Calculated properties

Calculations on Si(CH₃)₂(N(CH₃)₂) on W(110) with rev-vdW-DF2 yield a shortest N-W distance (adsorbate N, surface W) of 2.28 Å, a shortest Si-W distance (adsorbate Si, surface W) of 2.57 Å, a carbon–nitrogen bond length in the adsorbate of 1.48 Å, a nitrogen–silicon bond length in the adsorbate of 1.86 Å and a longest Si-C bond length in the adsorbate of 1.92 Å.